Within DFT-r2SCAN, the (110) face of niobium iridium silicide (Nb6IrSi) in Pmna, no. 53 is found to have a surface energy per unit area of 2.50 J m-2.
The (110) face of palladium cadmium arsenide (PdCdAs) in I4/mmm, no. 139 was studied in DFT-r2SCAN, where its surface energy per unit area equals 0.74 J m-2.
Ge4 Li3 Mo12 S42 Sc7(001) in P1, no. 1 was studied in DFT-r2SCAN, where its surface energy per unit area equals 0.04 J m-2.
Within DFT-r2SCAN, the (110) face of Zr-Cu-Zn compound ZrCuZn2 in Fm-3m, no. 225 is found to have a surface energy per unit area of 1.28 J m-2.
Within DFT-r2SCAN, the (110) face of hafnium nitride (Hf2N) in P42/mnm, no. 136 is found to have a surface energy per unit area of 2.39 J m-2.
Within DFT-r2SCAN, the (001) face of Ca-Ag-In compound Ca6AgIn2 in P42/mnm, no. 136 is found to have a surface energy per unit area of 0.66 J m-2.
Within DFT-r2SCAN, the (100) surface of HfAuSn in F-43m is found to have a surface energy per unit area of 0.86 J m-2.
The (21-31) face of lutetium technetium oxide (Lu6TcO12) in R-3, no. 148 was studied in DFT-r2SCAN (remark: perhaps lowered by a distortion), where its surface energy per unit area equals 0.99 J m-2.
Within r2SCAN+rVV10, I6 In1 Nb3 Te2(10-13) in P3m1, no. 156 is found to have a surface energy per unit area of 0.19 J m-2.
Within DFT-r2SCAN, the (121) face of sodium platinum aluminum oxide (NaPtAlO4) in Imma, no. 74 (remark: may be polar) is found to have a surface energy per unit area of 1.47 J m-2.
Within r2SCAN+rVV10, Al1 Br1 Te1(001) in Pbca, no. 61 is found to have a surface energy per unit area of 0.10 J m-2.
Al4 F18 Mg1 Ni1 Tl2(-111) in P-1, no. 2 was studied in DFT-r2SCAN, where its surface energy per unit area equals 0.82 J m-2.
Within DFT-PBEsol, the (107) face of Ni-Ir-Pt compound Ni2Ir2Pt in I4/mmm, no. 139 (spin-unpolarized) is found to have a surface energy per unit area of 2.50 J m-2.
ordered Cd0.5Zn0.5Sb2(104) in P41, no. 76 was studied in DFT-r2SCAN (remark: may be polar), where its surface energy per unit area equals 0.43 J m-2.
Within r2SCAN+rVV10, Cu2 Ga1 P3 S3 Si2 Zn1(10-1) in P2, no. 3 (remark: may be polar) is found to have a surface energy per unit area of 0.98 J m-2.
Within DFT-r2SCAN, the (312) face of Li-Nb-Ir compound LiNb6Ir in Pm-3, no. 200 is found to have a surface energy per unit area of 2.40 J m-2.
The (10-11) face of sodium bismuth selenide (NaBiSe2) in R-3m, no. 166 was studied in r2SCAN+rVV10, where its surface energy per unit area equals 0.52 J m-2.
Within r2SCAN+rVV10, As4 Cs2 P3 Tl1(111) in Cc, no. 9 is found to have a surface energy per unit area of 0.25 J m-2.
Within DFT-r2SCAN, the (10-17) face of magnesium gallium arsenide (MgGa2As2) in R-3m, no. 166 is found to have a surface energy per unit area of 0.63 J m-2.
Within r2SCAN+rVV10, the (12-32) face of potassium molybdenum fluoride (KMoF7) in R3, no. 146 is found to have a surface energy per unit area of 0.30 J m-2.
Within r2SCAN+rVV10, the (101) face of Li-Sc-Al compound LiSc2Al5 in I4/mmm, no. 139 is found to have a surface energy per unit area of 1.54 J m-2.
Within DFT-r2SCAN, the (112) face of Tb-Re-Co compound TbReCo in Cmcm, no. 63 is found to have a surface energy per unit area of 1.94 J m-2.
The (301) face of gallium phosphide (GaP) in P42/mnm, no. 136 was studied in DFT-r2SCAN, where its surface energy per unit area equals 0.73 J m-2. Experimentally, GaP (F-43m) has a surface energy of 1.5 J/m² (single crystal, (110) face, indentation bend fracture).
The (111) face of rhodium palladium indium germanide (Rh2PdIn3Ge4) in I4/mmm, no. 139 was studied in DFT-r2SCAN, where its surface energy per unit area equals 0.86 J m-2.
The (110) surface of Au2SbAsTe2 in P21/c was studied in DFT-r2SCAN, where its surface energy per unit area equals 0.22 J m-2.
Cl2 F2 Rb2 Sn1(201) in Pnma, no. 62 was studied in r2SCAN+rVV10, where its surface energy per unit area equals 0.21 J m-2.
Within DFT-r2SCAN, the (10-14) surface of NaSc2AsS2 in R3m is found to have a surface energy per unit area of 0.67 J m-2.
Within DFT-r2SCAN, Hf1 Pt1 Ru1 Sb2 Zr1(101) in Pmm2, no. 25 (remark: may be polar) is found to have a surface energy per unit area of 1.71 J m-2.
Sb2 Sr4 Te1(100) in I-42d, no. 122 was studied in r2SCAN+rVV10, where its surface energy per unit area equals 0.65 J m-2.
Al2 Cs4 O6(100) in P2/m, no. 10 was studied in DFT-r2SCAN, where its surface energy per unit area equals 0.14 J m-2.
C14H24(20-1) in C2/m, no. 12 was studied in r2SCAN+rVV10, where its surface energy per unit area equals 0.10 J m-2.
Al2 Ga3 La2 O12 Y1(101) in I41/acd, no. 142 was studied in DFT-r2SCAN (remark: may be polar), where its surface energy per unit area equals 1.72 J m-2.